Simulation summary

Q: What does GGA-PBEsol give for Ag8B3C (Pm-3m)?
A: The compression modulus is 141 GPa.